Calculated properties

## KLaBiScO6 [Pc]
HSE06 hybrid DFT results
computed least direct gap: 3.48 eV

## HfHg(001) [P2₁/m], slab: large
r2SCAN meta-GGA results
adsorption energy of O by r2SCAN: -0.73 eV

## PtAlSi(110) [F4̄3m]
r2SCAN meta-GGA results
surface energy: 1.52 J/m²

## PbSnO₄ [Cmmm]
r2SCAN meta-GGA results
formation energy: -1.40 eV per atom

## BaNi2B2 [Cmcm]
r2SCAN meta-GGA results
shear modulus: 39 GPa
Young's modulus: 101 GPa

## Zn₄Ta₂O₉ [P3̄c1], neutral missing O atom
HSE06 hybrid DFT results
change of the net moment by a vacancy: 0.00 μB

## Y₇Te₈I₅ [P1]
r2SCAN+rVV10 results
bulk modulus: 26 GPa

## perovskite YGaO₃
r2SCAN meta-GGA results
electronic permittivity: 4.20
lowest optical vibration at Γ: 108 cm⁻¹
highest vibration at Γ, with the longitudinal shift: 671 cm⁻¹

## Pt12Ge5 [I4/m], (110) surface
r2SCAN meta-GGA results
surface energy: 1.15 J/m²

## ZnGa₂GeP₄ [I4̄2m]
the study of doping limits (r2SCAN, against HSE06's band edges) results
p-type doping limit above the valence-band top: 0.25 eV
n-type doping limit below the conduction-band bottom: 0.67 eV
lower doping limit: 0.25 eV

## Li₂Mg₃SnP₄ [I4̄2m]
r2SCAN meta-GGA results
formation energy: -0.63 eV per atom

## Na3CoAu2Sn3 [P-62m]
r2SCAN+rVV10 results
density: 7.99 g/cm³
cohesive energy: 3.13 eV/atom
states at Fermi level: 0.445 per eV per atom

## CaSc₂Pt₃ [P4/mmm]
r2SCAN meta-GGA results
volume: 18.8 Å³ per atom

## TiRu₂OsAl₂ [Cmmm]
r2SCAN meta-GGA results
volume: 13.7 Å³ per atom

## Zr₃CS₄ [R3̄m]
r2SCAN meta-GGA results
bulk modulus: 38 GPa

## Ba₂MgS₃ [Pnma], put: donor, on: cation, density: saturated, kelvin: 300, level: hse06-edges
py-sc-fermi, on r2SCAN's energies with HSE06's band edges results
log10 of the free electrons per cm³ at 300 K: 17.6
log10 of the dissolved donor atoms per cm³: 20.2
Fermi level at 300 K, below the conduction-band bottom: 0.08 eV